Calculated properties

Compound  Symmetry  Method  Calculated band-gap energy [eV]
Zn3Mg2Se3Te2  No. 8  B3LYP  2.64
FrKScAgCl6  F-43m  RS-DDH  6.13